DFT results

Compound	Case	Theory	Remark	Result
reaction RuO(tmm)* → RuO* + tmm* on Ru(10-15)	tmm: trimethylenemethane	rev-vdW-DF2	this method missed its lab check	forward activation barrier from the adsorbed reactant 0.64 eV
the reaction CH3Cl* → CH3* + Cl* on Mo(321)	-	r²SCAN+rVV10//rev-vdW-DF2	the same calculation in rev-vdW-DF2 missed its lab check	forward activation barrier from the adsorbed reactant 0.23 eV; transition-state energy relative to the gas-phase reactant -0.79 eV